[LAK on r2SCAN geometries] InGaZnO4 in the amorphous phase, In atom (neighbours O at 2.09, 2.11, 2.14, 2.20, 2.23 and 2.37 Å; nearest metal In at 3.02 Å; 4.89 Å from the defect) at an O vacancy (charge +1; the missing O was bonded to 1 Ga and 2 Zn; nearest metals Zn at 1.8 Å, Zn at 2.6 Å, Ga at 3.5 Å, Zn at 3.6 Å and Zn at 3.6 Å) (remark: a learned potential made the glass; it may ionize in a larger cell; this form is never the stable one in HSE06): site-projected s spin magnetisation (PAW sphere) = 0.001 electrons, p-orbital spin population in the atom's PAW sphere = 0.001 electrons, on-site d spin population (PAW sphere) = 0.000 electrons